Computed values

The (110) surface plane of orthorhombic sodium copper arsenide Na<sub>2</sub>CuAs (Cmcm, #63) (top layer Na, then As) was studied in r²SCAN, where its outward relaxation of surface Na atoms relative to the slab center equals -0.33 Å.
Within DD-RSH-CAM, an Al dopant on a Be site (Al<sub>Be</sub>) in monoclinic lithium beryllium nitride LiBeN (P2<sub>1</sub>/c, #14) is found to have a transition level ε(+1/0) measured from the VBM of 3.56 eV, a transition level ε(+1/0) measured down from the CBM of 1.40 eV, a transition level ε(0/-1) measured from the VBM of 3.96 eV and a transition level ε(0/-1) measured down from the CBM of 1.00 eV.
Within r²SCAN with HSE06 band edges, a Sr dopant on an Ag site (Sr<sub>Ag</sub>) in triclinic Ag1 Bi3 O10 P2 (P1, #1) (in equilibrium with the phases into which the crystal would decompose) is found to have a formation energy in the +1 charge state with the Fermi level at the valence band maximum of 0.19 eV, a formation energy in the 0 charge state with the Fermi level at the valence band maximum of 2.99 eV and a formation energy in the -1 charge state with the Fermi level at the valence band maximum of 6.32 eV.
The (20-1) surface plane of monoclinic rhenium oxytetrafluoride (C2/c, #15) (top layer F, then OF) was studied in r²SCAN+rVV10, where its mean in-plane tensile surface stress equals 0.1 N/m.
A N dopant on an O site (N<sub>O</sub>) in monoclinic strontium scandium aluminum oxide Sr<sub>6</sub>Sc<sub>2</sub>Al<sub>4</sub>O<sub>15</sub> (C2, #5) (site 4c at 0.24 0.3 0.23) was studied in HSE, where its transition level ε(+1/0) measured from the VBM equals 1.30 eV, its transition level ε(+1/0) measured down from the CBM equals 4.48 eV, its transition level ε(0/-1) measured from the VBM equals 2.37 eV and its transition level ε(0/-1) measured down from the CBM equals 3.40 eV.
Within r²SCAN+U, SrNiF6 (R-3m) is found to have a formation energy of -2.65 eV per atom.
The Br vacancy (V<sub>Br</sub>) in monoclinic Br1 H1 O1 Rb2 (P2<sub>1</sub>/m, #11) (in the growth that favours it most) was studied in r²SCAN+rVV10 with HSE06 band edges, where its E<sub>form</sub> (E<sub>F</sub> at midgap) equals -0.90 eV.
A S-on-Hg antisite defect (S<sub>Hg</sub>) in orthorhombic ordered Hg<sub>0.75</sub>Cd<sub>0.25</sub>S (Pmn2<sub>1</sub>, #31) (site 4b at 0.25 0.33 0.5, in the growth that favours it most) was studied in r²SCAN+rVV10 with HSE06 band edges (remark: further charges may be stable), where its formation energy in the +2 charge state with the Fermi level at the valence band maximum equals 0.69 eV, its formation energy in the +1 charge state with the Fermi level at the valence band maximum equals 0.99 eV and its formation energy in the 0 charge state with the Fermi level at the valence band maximum equals 1.55 eV.
A S dopant on an O site (S<sub>O</sub>) in orthorhombic Au2 O7 Se2 (Pba2, #32) (site 2a at 0 0 0.69, in equilibrium with the phases into which the crystal would decompose) was studied in r²SCAN+rVV10 with HSE06 band edges (remark: further charges may be stable), where its formation energy in the +2 charge state with the Fermi level at the valence band maximum equals 3.67 eV and its formation energy in the 0 charge state with the Fermi level at the valence band maximum equals 4.80 eV.
A H interstitial defect (H<sub>i</sub>) in monoclinic In1 Sb1 Se1 (Cm, #8) was studied in r²SCAN+rVV10 with HSE06 band edges, where its transition level ε(+1/-1) measured from the VBM equals 0.96 eV and its transition level ε(+1/-1) measured down from the CBM equals 0.55 eV.
As measured, SrBi2Ta2O9 (Cmc21) has an electron affinity of 3.4 eV (film, XPS). The (101) surface plane of paraelectric strontium bismuth tantalate (I4/mmm, #139) (top layer a half-occupied layer of O, then Bi, from the bulk band edges) was studied in HSE, where its EA equals 3.34 eV.
An As interstitial (As<sub>i</sub>) in tetragonal As1 In1 S4 (I-4, #82) was studied in r²SCAN+rVV10 with HSE06 band edges (remark: further charges may be stable), where its transition level ε(+3/+2) measured from the VBM equals 0.46 eV, its transition level ε(+3/+2) measured down from the CBM equals 2.47 eV, its transition level ε(+2/+1) measured from the VBM equals 1.00 eV, its transition level ε(+2/+1) measured down from the CBM equals 1.93 eV, its transition level ε(+1/0) measured from the VBM equals 1.31 eV and its transition level ε(+1/0) measured down from the CBM equals 1.62 eV.